Simulation summary

GaSnSe3 (space group P-31m, no. 162)
functional: rVV10
remark: without LO-TO splitting
top optical phonon: 217 cm-1

SnH (space group R-3m, no. 166)
functional: HSE06+D3
remark: doubtful: it relaxed to a cell whose proportions differ from the given one's by over 8%
calculated smallest direct gap: 0.683 eV

CaBiSbF8 (space group Cm, no. 8)
functional: r2SCAN+D3(BJ)
density: 5.280 g/cm³
mean distance to the nearest neighbour: 2.159 Å
lattice constant a: 10.92 Å
lattice constant b: 7.314 Å
lattice constant c: 4.371 Å
β of the conventional cell: 109.6 °

Ba4Y3LuO10 (space group Cm, no. 8), -3% biaxial strain parallel to (010), zero out-of-plane strain
functional: r²SCAN
static permittivity: 14.1